Simulation summary

crystal	space group	system	functional	remark	result
Rh(111) with no preadsorbed species	-	band of the skeletal bend at N bonded to two C and two Rh (mixed with the skeletal bend at Rh bonded to N and 9 Rh; the lower in wavenumber of 2 such; one mode per cell) at the reacting site before the step NMe2* + H* → HNMe2 (earlier: HNMe2 dissociates at a bond to H), in-plane cell area of 1.0 nm²	DFT-PBEsol	such values missed their lab check in r2SCAN+rVV10	harmonic wavenumber 306 1/cm
1T-HfS2	P-3m1	Ni_i	r2SCAN+rVV10 with HSE06 band edges	a lower state may be missing; less sure for a partly filled d or f shell	(2+/0) charge transition level above the VBM 0.90 eV; (2+/0) charge transition level below the CBM 0.96 eV